Calculated properties

Compound; Case; Method; Remark; ¹⁷O quadrupolar coupling constant C_Q [MHz]; EFG asymmetry parameter η
amorphous InGaZnO4; "O atom (bonded to 2 In, 1 Ga and 1 Zn; 3.93 Å from the defect) at an O vacancy (charge +2; the missing O was bonded to 2 In and 1 Zn; nearest metals In at 2.0 Å, In at 2.1 Å, Zn at 2.8 Å, Zn at 3.5 Å and Ga at 3.6 Å)"; r2SCAN meta-GGA; "such values missed their lab check; a learned potential made the glass; includes a lasting rearrangement of the glass"; 1.13; 0.79